Computed values

Sc₃In₂GaN₆ (scandium indium gallium nitride) [P3m1, no. 156] by PBEsol (remark: without LO-TO splitting) -> highest zone-center phonon 663 cm-1
Sn₅S₃Se₂ [Immm, no. 71] by MACE-MPA-0 (machine-learned potential) -> volume 26.2 Å³/atom
TiCu2Zn [Fm-3m], on the lattice of ZrCu2Zn by LDA -> bulk modulus 95 GPa
intermetallic CaAl₃Zn [I4mm, no. 107] by SevenNet-0 (machine-learned potential) -> volume 20.3 Å³/atom
GaN4 [P-1] by PBEsol (remark: doubtful: two programs disagree under PBEsol) -> volume 13.1 Å³/atom
FrRb₂TaO₄ (francium rubidium tantalum oxide) [I4̄2m, no. 121] by r²SCAN (remark: without LO-TO splitting) -> highest zone-center phonon 832 cm-1
Ti3Ni3InGa2 [Amm2] by MACE-MPA-0 (machine-learned potential) -> bulk modulus 132 GPa
intermetallic LaRhGa [Amm2, no. 38] by r2SCAN-L -> density of states within about 0.4 eV of the Fermi level 0.698 states/eV per atom
ScLiSSe [R3m, no. 160] by HSE06 -> density 3.193 g/cm³, mean distance to the nearest neighbour 2.475 Å, lattice constant a 3.807 Å, lattice constant c 20.25 Å, mean distance from the Li site to its 4 nearest neighbours 2.554 Å
TiAl3-type VPd₃, -2% isotropic strain within the (001) plane by r²SCAN -> density of states within about 0.2 eV of the Fermi level 0.713 states/eV per atom, mean Fermi velocity 3.777 10⁵ m/s, spin polarisation near the Fermi level 39.87 %, largest spin moment on one atom 1.213 μB, energy relative to the unstrained cell 7.568 meV/atom, mean in-plane stress, positive in tension -4.554 GPa
SrTiP₂O₈ [C2/m, no. 12] by HSE06 -> calculated band gap 4.35 eV [measured: SrTiP2O8 (phase not stated): optical gap = 3.6 eV (UV absorption edge, UV-Vis absorption)]
Sr₃AuN (strontium gold nitride) [Pm3̄m, no. 221] by PBEsol -> bulk modulus 46 GPa
In4NAs2P [P3m1] by r2SCAN+SOC -> volume 24.3 Å³/atom
CdHgSTe [R3m, no. 160] by HISS -> calculated smallest direct gap 0.245 eV
intermetallic ZrIrCoAl [F4̄3m, no. 216], -1.2% isotropic strain within the (001) plane by r²SCAN -> density of states within about 0.2 eV of the Fermi level 0.260 states/eV per atom, mean Fermi velocity 4.789 10⁵ m/s, spin polarisation near the Fermi level 99.91 %, largest spin moment on one atom 1.304 μB, energy relative to the unstrained cell 3.792 meV/atom, mean in-plane stress, positive in tension -3.298 GPa
4H-silicon carbide, under an applied pressure of 5 GPa by HSE06 -> calculated band gap 3.18 eV [measured: SiC (4H, P63mc) at ambient pressure: band gap = 3.23 eV (indirect)]